Calculated properties

| compound | space group | system | expt. | method | remark | result |
|---|---|---|---|---|---|---|
| HfAu | P4/mmm | - | - | r2SCAN | - | volume 19.1 Å³/atom |
| YCo2Ge2 | I4/mmm | -1.5% biaxial strain in the (001) plane | - | r2SCAN | - | strain normal to the (001) plane 1.353 % |
| Ga2S2Se | Cc | - | - | HSE06 | - | computed band gap 2.79 eV |
| ordered Zr0.5Ti0.5O | P321 | - | - | HSE06 | - | density of states within about 0.4 eV of the Fermi level 0.048 states/eV per atom; highest zone-centre vibration of the computed cell 602.4 cm⁻¹; energy of mixing from TiO and ZrO in the P-62m structure 40.32 meV/atom |
| ordered Mg0.5Cd0.5S | R3m | (0001) biaxial strain, ε_∥ = +1.5%, ε_⊥ = 0 | - | r2SCAN | - | computed smallest direct gap 2.347 eV |
| Ba2Au3Ge | Pmm2 | - | - | BEEF-vdW | - | volume 29.4 Å³/atom |
| beta-Si3N4 | P63/m | - | Si3N4 (amorphous): band gap 5.0 eV (approximate value) | HSE06 | - | computed band gap 5.81 eV |
| Zn3Al | C2/m | +2% equibiaxial strain in (010) | - | optB88-vdW | doubtful | mean Fermi velocity 13.68 10⁵ m/s |
| Sc4Se3SCl4 | Fmm2 | +2% biaxial strain in the (001) plane | - | LDA | - | volume 23.3 Å³/atom |
| AgAl5 | P-1 | - | - | optB86b-vdW | - | density of states within about 0.2 eV of the Fermi level 0.337 states/eV per atom |
| Y2CuGa | Fm-3m | - | - | r2SCAN | - | lattice constant a 7.060 Å; density 5.873 g/cm³; mean distance to the nearest neighbour 3.057 Å |
| RuCuAl2 | R3m | lattice parameters set to AgCuAl2 values | - | r2SCAN | - | mean distance to the nearest neighbour 2.627 Å; mean distance from the Ru site to its 12 nearest neighbours 2.721 Å |
| Fr5CuO2Te | P4/mmm | - | - | PBEsol | doubtful: the gap is so narrow that the bands may be inverted | mean electron effective mass 0.35 m_e |
| Li3Cl2At | Imm2 | (001) biaxial strain, ε_∥ = +2.4%, ε_⊥ = 0 | - | r2SCAN | - | static dielectric constant 5.8 |
| Al5P2AsSb2 | R3m | - | - | PBEsol | - | computed band gap 0.23 eV |
| Ni8Sn | I4/mmm | - | - | PBEsol | - | lowest optical phonon at the zone centre (negative if imaginary) 142.3 cm⁻¹ |
| K2TeI6 | Fm-3m | - | - | PET-MAD-S 1.6 (machine-learned potential) | - | longitudinal speed of sound in a polycrystal 2.003 km/s; transverse speed of sound in a polycrystal 1.001 km/s; elastic Debye temperature 94.91 K |
| CaYAgTe3 | Cmcm | - | - | PET-OMAD-S+D3(BJ) (machine-learned potential) | - | shear modulus (Hill average) 19.77 GPa; Young's modulus (Hill average) 52.00 GPa; Poisson's ratio (Hill average) 0.315; longitudinal speed of sound in a polycrystal 3.370 km/s; transverse speed of sound in a polycrystal 1.751 km/s; elastic Debye temperature 195.4 K |
| GeS2 | I-42d | +1.2% uniaxial strain along [110] | unstrained GeS2 (phase not stated): band gap 3.4 eV | HSE06 | - | computed band gap 3.85 eV |
| Ag2GeS2Te | Cmc21 | shear strain of +3% between the [010] and [001] directions | - | PBEsol | - | energy relative to the unstrained cell 0.999 meV/atom; shear stress 0.438 GPa |
| RbCsMgBr2Cl2 | I4mm | - | - | r2SCAN | - | static dielectric constant 6.6 |
| CsH2SI | Pmma | - | - | PBEsol | doubtful | hole mass (harmonic mean over directions) 1.203 m_e |
| CaMg5N4 | C2 | - | - | r2SCAN | - | static dielectric constant 13.8 |
| Ba2SmZrO6 | C2/m | - | - | PBEsol | - | bulk modulus 131 GPa |